Computed values

Au2 Ba6 Ir1 Pt1 (R3, #146), point defect Hg_Au (site 2 of 2), 25% Hg-doped by r²SCAN → lattice constant a 8.088 Å, lattice constant c 21.79 Å, mean distance from the doped site to its 6 nearest neighbours 3.495 Å, change in volume per atom 1.188 %
Pt4PdNi3Ge8 (Cm), Cu substituting for Ni (site 3 of 3), 1 in 6 by r²SCAN → lattice constant a 11.18 Å, lattice constant b 7.235 Å, lattice constant c 6.072 Å, mean distance from the doped site to its 6 nearest neighbours 2.515 Å, change in volume per atom 0.764 %